{"compound": "Ti₄C₂BiS", "space_group": "P6̄m2, #187", "method": "r2SCAN", "CIELAB lightness L*": 76, "CIELAB a*": -1, "CIELAB b*": 9, "CIE 1976 a,b chroma": 9}